Relaxed structures from a DFT study of the reaction Ru(CH2CHCHCH2)(PhEt)* → Ru(PhEt)* + CH2CHCHCH2* on Ru(10-15) precovered with 5.9 O per nm²

They can include metastable forms and reference structures, such as a clean host or a free molecule. Learned potentials proposed many of the starting structures, and made any amorphous part.

A slab (O10Ru100), relaxed in rev-vdW-DF2 with the first 50 atoms held:
110
Lattice="14.2115 0 0 -6.4626 11.9131 0 0 0 25" pbc="T T F"
Ru 7.378 0.919 6
Ru 6.086 3.301 6
Ru 4.793 5.684 6
Ru 3.501 8.067 6
Ru 2.208 10.449 6
Ru 0.273 0.148 6.134
Ru -1.02 2.53 6.134
Ru -2.312 4.913 6.134
Ru -3.605 7.296 6.134
Ru -4.897 9.678 6.134
Ru 4.793 1.058 6.803
Ru 3.501 3.441 6.803
Ru 2.208 5.824 6.803
Ru 0.916 8.206 6.803
Ru -0.377 10.589 6.803
Ru 11.899 0.287 6.937
Ru 10.607 2.67 6.937
Ru 9.314 5.053 6.937
Ru 8.022 7.435 6.937
Ru 6.729 9.818 6.937
Ru 2.208 1.198 7.607
Ru 0.916 3.581 7.607
Ru -0.377 5.963 7.607
Ru -1.669 8.346 7.607
Ru -2.962 10.729 7.607
Ru 9.314 0.427 7.741
Ru 8.022 2.81 7.741
Ru 6.729 5.192 7.741
Ru 5.437 7.575 7.741
Ru 4.144 9.957 7.741
Ru -0.377 1.338 8.411
Ru -1.669 3.72 8.411
Ru -2.962 6.103 8.411
Ru -4.254 8.485 8.411
Ru -5.547 10.868 8.411
Ru 6.729 0.567 8.544
Ru 5.437 2.949 8.544
Ru 4.144 5.332 8.544
Ru 2.852 7.714 8.544
Ru 1.559 10.097 8.544
Ru 11.25 1.477 9.214
Ru 9.957 3.86 9.214
Ru 8.665 6.242 9.214
Ru 7.372 8.625 9.214
Ru 6.08 11.008 9.214
Ru 4.144 0.706 9.348
Ru 2.852 3.089 9.348
Ru 1.559 5.471 9.348
Ru 0.267 7.854 9.348
Ru -1.026 10.237 9.348
Ru 8.682 1.617 10.019
Ru 7.372 4.005 10.014
Ru 6.096 6.407 10.014
Ru 4.782 8.761 9.965
Ru 3.517 11.15 10.026
Ru 1.55 0.829 10.117
Ru 0.273 3.228 10.124
Ru -1.022 5.622 10.134
Ru -2.331 7.993 10.098
Ru -3.615 10.393 10.171
Ru 6.053 1.762 10.791
Ru 4.778 4.108 10.825
Ru 3.485 6.536 10.811
Ru 2.201 8.902 10.814
Ru 13.177 0.978 10.928
Ru 11.893 3.357 10.909
Ru 10.602 5.754 10.915
Ru 9.289 8.139 10.915
Ru 8.027 10.52 10.909
Ru 0.872 11.277 10.862
Ru 2.163 4.272 11.587
Ru 0.94 6.639 11.634
Ru -0.392 9.046 11.65
Ru -1.68 11.434 11.612
Ru 10.565 1.099 11.745
Ru 3.521 1.902 11.687
Ru 9.301 3.506 11.718
Ru 7.967 5.88 11.737
Ru 6.743 8.248 11.762
Ru 5.408 10.678 11.758
Ru 0.774 2.097 12.405
Ru -0.442 4.427 12.407
Ru 5.471 5.965 12.445
Ru -3.051 9.162 12.384
Ru 8.094 1.251 12.521
Ru 6.743 3.752 12.518
Ru -1.71 6.677 12.455
Ru 2.807 10.882 12.469
Ru -4.264 11.493 12.486
Ru 4.088 8.377 12.606
Ru 12.574 2.124 13.087
Ru 11.292 4.571 13.061
Ru 9.808 6.939 13.084
Ru 8.747 9.249 13.152
O 5.79 9.31 13.193
Ru 7.307 11.784 13.157
O 2.411 1.417 13.292
Ru 5.481 1.475 13.349
Ru 4.193 3.818 13.314
Ru 2.871 6.284 13.312
O -1.451 8.478 13.279
Ru 1.694 8.515 13.317
Ru 0.299 10.94 13.393
O 7.213 2.406 13.886
O -1.324 5.354 14.005
O -5.401 10.977 14.134
O 3.296 7.909 14.422
O 5.662 0.072 14.562
O 3.339 4.847 14.565
O 0.886 9.617 14.62
